Calculated properties

crystal; system; functional; interatomic distance r(In-N) for the bond to the departing group [Å]; imaginary-mode frequency ν_i (magnitude) [cm-1]; length of the forming In–O bond [Å]; bond angle between the attacking and departing groups [deg]
first transition state in the aqueous cleavage of the In-N bond of In(OH)F(H2O)-NHIn(OH)2(H2O) (a cluster model of InN) by H2O2 (keeping its O-O bond); "3 further explicit waters, etchant at 1 mol/L, a path on which the metal first binds the new group; at this point: In-O forms"; B3LYP-D4/C-PCM; 2.199; 110; 3.041; 101